First-principles data

SCAN predicts that Si substituting for P in Ga4As3P (space group P-43m) (1 in 4) (remark: doubtful: it includes the strain energy of another functional's geometry) has a substitution energy of 1.61 eV. PBE predicts that an In atom occupying a Zn lattice site in Li4H3ZnN3 (space group Imm2) (1 in 4) has a substitution energy of 1.84 eV. PBE+D3(BJ) predicts that a Ge atom occupying an As lattice site in Al3P2As (space group P3m1) (1 in 4) (remark: doubtful: it includes the strain energy of another functional's geometry) has a substitution energy of 1.78 eV. r²SCAN+rVV10 gives Sn substituting for Bi (site 2 of 2) in YScPt2Bi2 (space group P-4m2) (1 in 8) a substitution energy of -0.37 eV. PBE predicts that a Ga atom occupying a Ti lattice site in titanium dioxide (space group Fd-3m) (1 in 8) has a substitution energy of 6.21 eV. PBE+D3(BJ) predicts that a Sb atom occupying a S lattice site (next to 3 Hf) in NbHf2S2Te4 (space group P3m1) (1 in 8) has a substitution energy of 2.61 eV. r²SCAN+rVV10 gives As substituting for S (site 2 of 3) in Hf4S7Se (space group P3m1) (1 in 21) (remark: doubtful: it includes the strain energy of another functional's geometry) a substitution energy of 3.16 eV. LDA predicts that an Al atom occupying a Si lattice site (site 1 of 2) in 4H-silicon carbide (under +1% of biaxial strain in the (0001) plane, 1 in 16) (remark: doubtful: it includes the strain energy of another functional's geometry) has a substitution energy of 1.70 eV. PBEsol gives Ga substituting for Au in PdAu (space group R-3m) (1 in 16) a substitution energy of -1.40 eV. MACE-MPA-0 (machine-learned potential) predicts that Cl substituting for Se in GeSe2 (space group I-42d) (1 in 16) has a substitution energy of -0.51 eV. MACE-MPA-0 (machine-learned potential) predicts that Cd substituting for Sb in Nb6BiSb (space group Pm-3) (1 in 4) has a substitution energy of 1.89 eV. PW91 predicts that a Mg atom occupying a Li lattice site in Na2LiF3 (space group P-3m1) (1 in 4) (remark: doubtful: it includes the strain energy of another functional's geometry) has a substitution energy of 1.95 eV. PBEsol predicts that a Zr atom occupying a W lattice site (next to 1 Ge and 9 Si) in W3GeSi5 (space group Fmm2) (1 in 9) has a substitution energy of -0.07 eV. PET-OMat-S (machine-learned potential) predicts that a Cu atom occupying a Co lattice site in CoPtSi2 (space group Pmc2_1) (1 in 8) has a substitution energy of 1.35 eV. MACE-MPA-0 (machine-learned potential) gives Pd substituting for Cu in theta-Al2Cu (space group I4/mcm) (1 in 8) a substitution energy of -1.26 eV. PBEsol predicts that a Hg atom occupying an Al lattice site (next to 3 As and 1 P) in Al2PAs (space group P3m1) (1 in 18) has a substitution energy of 1.95 eV. MACE-MPA-0 (machine-learned potential) predicts that a Pb atom occupying an Ag lattice site (site 1 of 4) in AgAl (space group P3m1) (1 in 16) has a substitution energy of 0.30 eV. r²SCAN predicts that Ge substituting for As in TaNbAsP (space group Imm2) (1 in 9) (remark: doubtful: it includes the strain energy of another functional's geometry) has a substitution energy of 1.08 eV. r²SCAN gives a Ga atom occupying a Pt lattice site (4-fold site) in jacutingaite (Pt2HgSe3) (1 in 12) a substitution energy of 0.47 eV. MACE-MPA-0 (machine-learned potential) predicts that a Si atom occupying an Al lattice site in In2GaAlO6 (space group P-6m2) (1 in 4) has a substitution energy of 1.29 eV. MACE-MPA-0 (machine-learned potential) predicts that a Ni atom occupying a Pd lattice site (site 2 of 3) in Y3Pd4 (space group R-3) (1 in 16) has a substitution energy of 1.15 eV. PBE gives Mo substituting for Fe in ScFeGe (space group P31m) (1 in 9) a substitution energy of 0.58 eV. rev-vdW-DF2 predicts that a Si atom occupying a N lattice site in In3NP2 (space group P3m1) (1 in 4) has a substitution energy of 0.34 eV. r²SCAN gives P substituting for N (next to 1 Hf and 5 Ti) in TiHfCN (space group P4mm) (1 in 8) (remark: doubtful) a substitution energy of 3.00 eV.